Simulation summary

1. Pd_1 on Ta(110): r2SCAN+rVV10 (remark: this method missed its lab check on metal adatoms) ΔE_ads from the free atom (negative = exothermic) -5.482 eV
2. the reaction Ni(acac)2* → Ni(CH3C(O)CC(CH3)O)(acac)* + H* on Al/Ni-terminated NiAl(110) precovered with 12.2 Al per nm², 1.64 nm² cell, acac: acetylacetonate: rev-vdW-DF2 (remark: this method missed its lab check on clean surfaces' barriers; it binds differently on the clean surface) change in apparent activation energy relative to the clean surface, both measured from the gas phase -1.98 eV
3. Ga2O3 in the amorphous state, Ga atom (with a share of the trapped electrons; neighbours O at 1.85, 1.90 and 1.90 Å; nearest metal Ga at 2.58 Å; 1.67 Å from the defect) at an O vacancy (charge 0; the missing O was bonded to 3 Ga; nearest metals Ga at 1.5 Å, Ga at 1.7 Å, Ga at 2.2 Å, Ga at 3.3 Å and Ga at 3.5 Å): r2SCAN (remark: such values missed their lab check; a learned potential made the glass) C_Q(⁷¹Ga) 16.5 MHz, quadrupolar asymmetry 0.80
4. W substituting for Si in free-standing monolayer WSi2N4: HSE06 (remark: such values missed their lab check) trap level E_t − E_v (0/+) 0.41 eV, trap depth E_c − E_t (0/+) 2.23 eV, ε(+1/0) vs. vacuum -5.07 eV, trap level E_t − E_v (−/0) 2.14 eV, trap depth E_c − E_t (−/0) 0.50 eV, ε(0/-1) vs. vacuum -3.35 eV